Simulation summary

- Ga2 La1 Mg1 Ni2 (P-3m1): DFT-r2SCAN density of states within about 0.4 eV of the Fermi level 0.585 states/eV per atom
- Au1 Ca6 Pt5 (Immm): DFT-PBEsol density of states within about 0.4 eV of the Fermi level 0.240 states/eV per atom
- As1 Cu1 Ge1 Se1 (R3m), neutral Se interstitial (Se_i), 28-atom cell: optPBE-vdW density of states within about 0.4 eV of the Fermi level 0.313 states/eV per atom
- HfNi2As2 (P-3m1), Pt substituting for Ni, 1 in 12: DFT-PBEsol density of states within about 0.4 eV of the Fermi level 0.577 states/eV per atom
- Nb1 S8 Se2 W4 (Cm): r²SCAN+rVV10 density of states within about 0.4 eV of the Fermi level 0.241 states/eV per atom
- Mo3 Te8 Ti1 (Cm): r²SCAN+SOC density of states within about 0.4 eV of the Fermi level 0.434 states/eV per atom
- antiperovskite Co3CuN, B substituting for N (B_N), 1 in 8: DFT-r2SCAN density of states within about 0.4 eV of the Fermi level 0.521 states/eV per atom, spin polarisation near the Fermi level -51.34 %, net spin moment of the cell 39.75 μB, largest spin moment on one atom 1.682 μB
- Sc3Rh2Pt (P4/mmm), Ti substituting for Sc (next to 4 Pt and 4 Rh), 16.7% Ti: LAK density of states within about 0.4 eV of the Fermi level 0.648 states/eV per atom
- Ba1 Ga2 Ni2 (Cmcm), neutral Ba vacancy (V_Ba), 30-atom cell: DFT-r2SCAN density of states within about 0.4 eV of the Fermi level 0.593 states/eV per atom
- Ag3 Al4 In1 La2 (P-4m2): HISS density of states within about 0.4 eV of the Fermi level 0.362 states/eV per atom
- Ga5 Mn1 Sc6 (Immm), Mg substituting for Sc (Mg_Sc) (next to 6 Ga, 2 Mn and 6 Sc), 1 in 12: SG4 density of states within about 0.4 eV of the Fermi level 0.462 states/eV per atom
- epsilon-Ti2N (P42/mnm): DFT-HSE06 density of states within about 0.4 eV of the Fermi level 0.347 states/eV per atom